{"compound": "C4H5BrClN3", "space_group": "P-1", "system": "+1.5% biaxial strain in the (001) plane", "method": "HISS", "computed smallest valence-to-conduction band gap at the same k-point [eV]": 4.007, "harmonic average of the effective mass of holes over crystal directions [m0]": 1.941}